Computed values

Calculations on NiAs-type TiSb [P63/mmc, No. 194] (on the lattice of PtSb) with DFT (PBE) (remark: doubtful) yield a mean density of states in a window of roughly ±0.2 eV centred on E_F of 0.682 states/eV per atom.
Calculations on Co2 O6 Sr1 Zr1 [P4/mmm, No. 123] (at 12 GPa) with optB88-vdW (remark: doubtful) yield a mean density of states in a window of roughly ±0.2 eV centred on E_F of 0.393 states/eV per atom.
With DFT (PBE), we obtain for Al1 Cu1 Ni1 [Cm, No. 8] (-2.4% uniaxial strain along [001]) a mean density of states in a window of roughly ±0.2 eV centred on E_F of 0.500 states/eV per atom, a strain-induced change in total energy of 2.920 meV atom⁻¹ and a uniaxial stress (tension positive) of -3.385 GPa.
Calculations on Ir1 Ni1 Ru2 [P2/m, No. 10] (at 10 GPa) with DFT (LDA) yield a mean density of states in a window of roughly ±0.2 eV centred on E_F of 1.137 states/eV per atom and a Fermi-surface average of v_F of 4.120 10⁵ m/s.
Calculations on As1 Ga1 In1 N1 [R3m, No. 160] with SCAN yield a mean density of states in a window of roughly ±0.2 eV centred on E_F of 0.091 states/eV per atom.
Experiment gives Ni (fcc, Fm-3m) a shear modulus of 79 GPa (polycrystal), a Young's modulus of 205 GPa (288 K) and an ordered moment of 0.6 μB (for Ni, 0 K, neutron diffraction). Calculations on hcp Ni [P63/mmc] with DFT (PBE) yield a mean density of states in a window of roughly ±0.2 eV centred on E_F of 2.084 states/eV per atom, a spin polarisation of the electronic states near the Fermi level of -83.52 %, a G_VRH of 75.58 GPa, a Young's modulus (Voigt–Reuss–Hill average) of 200.8 GPa, a highest spin moment of any atom of 0.661 μB and a structural energy difference ΔE relative to the fcc phase of 27.49 meV atom⁻¹.
With DFT (PBEsol), we obtain for Fe1 O6 Pb2 Ta1 [P4/mmm, No. 123] (remark: not the ground state) a mean density of states in a window of roughly ±0.2 eV centred on E_F of 0.307 states/eV per atom, a spin polarisation of the electronic states near the Fermi level of -49.26 %, a G_VRH of 76.09 GPa, a Young's modulus (Voigt–Reuss–Hill average) of 193.0 GPa, a stiffness matrix element C11 of 321.6 GPa and a stiffness matrix element C12 of 97.02 GPa.
With DFT (PBE), we obtain for C1 N4 Ti4 V1 [Immm, No. 71] (-1% biaxial strain in the (001) plane) a mean density of states in a window of roughly ±0.2 eV centred on E_F of 0.454 states/eV per atom.
With DFT (r2SCAN), we obtain for O2 Sn1 Zn1 [P-4m2, No. 115] a mean density of states in a window of roughly ±0.2 eV centred on E_F of 0.058 states/eV per atom.
With DFT (PBE), we obtain for Ag1 Bi2 In1 [Immm, No. 71] (+2% biaxial strain in the (001) plane) a mean density of states in a window of roughly ±0.2 eV centred on E_F of 0.524 states/eV per atom, a Fermi-surface average of v_F of 7.997 10⁵ m/s and a direction-averaged in-plane stress σ_ip (positive for tension) of 0.886 GPa.
Calculations on As1 Co2 [P4/nmm, No. 129] with WC yield a mean density of states in a window of roughly ±0.2 eV centred on E_F of 1.272 states/eV per atom, a spin polarisation of the electronic states near the Fermi level of -56.61 % and a highest spin moment of any atom of 0.557 μB.
Calculations on Cr1 N4 Ti3 [Pm-3m, No. 221] with DFT (PBEsol) yield a mean density of states in a window of roughly ±0.2 eV centred on E_F of 0.385 states/eV per atom, a spin polarisation of the electronic states near the Fermi level of -3.27 % and a highest spin moment of any atom of 1.953 μB.
With DFT (LDA), we obtain for CuAlSe2 [Amm2] (+1% biaxial strain in the (001) plane) a mean density of states in a window of roughly ±0.2 eV centred on E_F of 0.211 states/eV per atom and a Fermi-surface average of v_F of 8.278 10⁵ m/s.
Calculations on La1 Na1 O6 Ru2 [I-42m, No. 121] (+0.8% biaxial strain in the (001) plane) with DFT (PBE) (remark: doubtful) yield a mean density of states in a window of roughly ±0.2 eV centred on E_F of 0.440 states/eV per atom and a spin polarisation of the electronic states near the Fermi level of -51.44 %.
Calculations on Co1 Se2 Ta1 Te2 [P-6m2, No. 187] with DFT (LDA) yield a mean density of states in a window of roughly ±0.2 eV centred on E_F of 0.850 states/eV per atom.
Calculations on Pb [Im-3m] with rVV10 yield a mean density of states in a window of roughly ±0.2 eV centred on E_F of 0.623 states/eV per atom and a Fermi-surface average of v_F of 12.35 10⁵ m/s.
Calculations on As4 Cs1 Fe4 K1 [Cmmm, No. 65] with WC yield a mean density of states in a window of roughly ±0.2 eV centred on E_F of 0.841 states/eV per atom, a spin polarisation of the electronic states near the Fermi level of -66.03 % and a highest spin moment of any atom of 0.887 μB.
With DFT (PBEsol), we obtain for Cd1 Sn1 Te2 [P4/mmm, No. 123] a mean density of states in a window of roughly ±0.2 eV centred on E_F of 0.239 states/eV per atom and a Fermi-surface average of v_F of 6.558 10⁵ m/s.
With DFT (PBE), we obtain for TaVN2 [P3m1] a mean density of states in a window of roughly ±0.2 eV centred on E_F of 0.436 states/eV per atom and a Fermi-surface average of v_F of 2.512 10⁵ m/s.
With DFT (PBEsol), we obtain for Al1 Ru2 Ti1 [P4/mmm, No. 123] a mean density of states in a window of roughly ±0.2 eV centred on E_F of 0.633 states/eV per atom and a Fermi-surface average of v_F of 3.845 10⁵ m/s.
With DFT (PBEsol), we obtain for B2 InSb a mean density of states in a window of roughly ±0.2 eV centred on E_F of 0.584 states/eV per atom.
With WC, we obtain for a free-standing 2D crystal of Fe1 Se1 (+1% biaxial strain in its plane) (remark: doubtful) a mean density of states in a window of roughly ±0.2 eV centred on E_F of 0.675 states/eV per atom.
Calculations on Pt3Ga2Sb2 [C2/m] with DFT (LDA) yield a mean density of states in a window of roughly ±0.2 eV centred on E_F of 0.366 states/eV per atom.
With DFT (PBE), we obtain for Si1 Ta2 [I4/mcm, No. 140] a mean density of states in a window of roughly ±0.2 eV centred on E_F of 0.550 states/eV per atom.